orthorhombic MgFr$_{2}$S$_{2}$ in Ibam / PBEsol / volume: 33.8 Å³/atom
Zr5C4N in C2/m, neutral C vacancy (site 2 of 2), 30-atom cell / r2SCAN+D3(BJ) / density of states within about 0.4 eV of the Fermi level: 0.210 states/eV per atom
Mg2Pb3Se3TeS in Imm2 / r2SCAN (remark: doubtful: the cell and its end members may not have kept one structure) / energy of mixing from Mg2Pb3Se3Te2 and Mg2Pb3Se3S2 in the Imm2 structure: 8.635 meV/atom
rhombohedral FeMnBr$_{4}$ in R-3m / r2SCAN+rVV10 / lattice constant a: 3.769 Å / lattice constant c: 37.47 Å